DFT results

HSE06 gives PrCd$_{2}$ (P6/mmm, no. 191) a density of states within about 0.2 eV of the Fermi level of 0.517 states/eV per atom, a spin polarisation near the Fermi level of 39.80 % and a largest spin moment on one atom of 2.500 μB.